First-principles data

TM predicts that substitutional magnesium on the tantalum site in TaV2 Laves phase in Fd-3m (1 of 8 replaced) has an average DOS within approximately ±0.4 eV of the Fermi level of 1.201 states/eV per atom. r2SCAN gives a neutral Pt vacancy (site 1 of 3) in Mg4YPt5 in P4/mmm (40-atom cell) an average DOS within approximately ±0.4 eV of the Fermi level of 0.311 states/eV per atom. HSE06 gives CaNbO7Si2 in C2 an average DOS within approximately ±0.4 eV of the Fermi level of 0.241 states/eV per atom. BEEF-vdW predicts that ScHfIrCu in F-43m has an average DOS within approximately ±0.4 eV of the Fermi level of 0.677 states/eV per atom. HSE06 gives S substituting for O in CuRh2O4 in I41/amd (1 in 16) an average DOS within approximately ±0.4 eV of the Fermi level of 0.029 states/eV per atom, a spin polarization near the Fermi level of -41.06 %, a M_tot per cell of 4 μB and a maximum local spin moment of 0.729 μB. WC predicts that ScV4Al8 in I4/mmm has an average DOS within approximately ±0.4 eV of the Fermi level of 0.705 states/eV per atom. PBEsol predicts that a neutral niobium antisite on the aluminum site (next to 8 Al, 2 Mo and 2 Ta) in Al9MoNbTa in Cm (36-atom simulation cell) has an average DOS within approximately ±0.4 eV of the Fermi level of 0.315 states/eV per atom, a M_tot per cell of 0.000 μB and a maximum local spin moment of 0.000 μB. r2SCAN+SOC predicts that a neutral Te interstitial in Pt2AgTe3 in P-3m1 (36-atom cell) (remark: doubtful: a label or description may not fit the structure that was computed) has an average DOS within approximately ±0.4 eV of the Fermi level of 0.266 states/eV per atom. LDA gives Cr6Ge5NbSn in P-6m2 an average DOS within approximately ±0.4 eV of the Fermi level of 1.051 states/eV per atom. r2SCAN gives C2MoTa in P3 an average DOS within approximately ±0.4 eV of the Fermi level of 0.296 states/eV per atom. r2SCAN gives the neutral tantalum vacancy in GeTaTi in P31m (27-atom simulation cell) an average DOS within approximately ±0.4 eV of the Fermi level of 0.541 states/eV per atom. r2SCAN predicts that C15 Co2Zr in Fd-3m has an average DOS within approximately ±0.4 eV of the Fermi level of 1.200 states/eV per atom. BEEF-vdW predicts that a neutral Sc-on-Co antisite in ScCo2 in Fd-3m (24-atom cell) has an average DOS within approximately ±0.4 eV of the Fermi level of 1.132 states/eV per atom, a spin polarization near the Fermi level of -39.53 %, a M_tot per cell of 11.32 μB and a maximum local spin moment of 1.124 μB. r2SCAN+D3(BJ)-ATM predicts that substitutional sulfur on the nitrogen site (next to 6 Mo) in Mo3N4Ti in P6_3/mmc (1 of 16 replaced) has an average DOS within approximately ±0.4 eV of the Fermi level of 0.492 states/eV per atom. r2SCAN+SOC predicts that Ga3Sb3Sc10 in P-62m has an average DOS within approximately ±0.4 eV of the Fermi level of 0.684 states/eV per atom. PBEsol predicts that the neutral manganese vacancy in InMnPd6 in P4/mmm (32-atom simulation cell) has an average DOS within approximately ±0.4 eV of the Fermi level of 0.913 states/eV per atom, a spin polarization near the Fermi level of 2.90 %, a M_tot per cell of 12.84 μB and a maximum local spin moment of 3.839 μB. r2SCAN+rVV10 gives MoTa3W2 in P3m1 an average DOS within approximately ±0.4 eV of the Fermi level of 0.706 states/eV per atom. HSE06 gives Co3Ir6ScZr2 in C2/m (remark: doubtful: it relaxed to a cell whose proportions differ from the given one's by over 8%) an average DOS within approximately ±0.4 eV of the Fermi level of 0.260 states/eV per atom, a spin polarization near the Fermi level of -17.51 % and a maximum local spin moment of 2.502 μB. HSE06 gives substitutional platinum on the iridium site in IrNb3 in Pm-3n (1 of 8 replaced) an average DOS within approximately ±0.4 eV of the Fermi level of 0.548 states/eV per atom. LDA gives substitutional gallium on the indium site in In2Mg3Sn3 in P-1 (1 of 8 replaced) an average DOS within approximately ±0.4 eV of the Fermi level of 0.403 states/eV per atom. LDA gives the neutral hydrogen interstitial in MoW in P4/nmm (32-atom simulation cell) an average DOS within approximately ±0.4 eV of the Fermi level of 0.610 states/eV per atom. HSEsol predicts that the neutral germanium vacancy in C2GeSi3 in P-4m2 (48-atom simulation cell) (remark: doubtful) has an average DOS within approximately ±0.4 eV of the Fermi level of 0.136 states/eV per atom. SCAN+rVV10 gives Hg substituting for In in Mg9AgIn2 in P4/mmm (1 in 8) an average DOS within approximately ±0.4 eV of the Fermi level of 0.391 states/eV per atom. vdW-DF3-opt2 predicts that the neutral antimony vacancy in Au2Ga2Sb in P6_3/mmc (30-atom simulation cell) has an average DOS within approximately ±0.4 eV of the Fermi level of 0.359 states/eV per atom. r2SCAN gives a neutral Hf-on-Y antisite in YHf2N3 in Immm (30-atom cell) an average DOS within approximately ±0.4 eV of the Fermi level of 0.265 states/eV per atom. r2SCAN gives a neutral Rh-on-La antisite in La2Rh3Co2B4 in Fmmm (33-atom cell) an average DOS within approximately ±0.4 eV of the Fermi level of 0.328 states/eV per atom. r2SCAN gives Al3Li2NiZr3 in P-62m an average DOS within approximately ±0.4 eV of the Fermi level of 0.517 states/eV per atom. r2SCAN+SOC gives W7Mo in R-3m an average DOS within approximately ±0.4 eV of the Fermi level of 0.419 states/eV per atom. HISS predicts that the neutral copper vacancy in CuNb3 in P4/nmm (32-atom simulation cell) has an average DOS within approximately ±0.4 eV of the Fermi level of 0.701 states/eV per atom. r2SCAN gives Pd3Ge in I4/mcm an average DOS within approximately ±0.4 eV of the Fermi level of 0.297 states/eV per atom. PBEsol gives the neutral zirconium vacancy in Pd3Sc2Zr in P4/mmm (24-atom simulation cell) an average DOS within approximately ±0.4 eV of the Fermi level of 0.773 states/eV per atom. HSEsol predicts that C4Nb3Ti5 in Cm has an average DOS within approximately ±0.4 eV of the Fermi level of 0.434 states/eV per atom.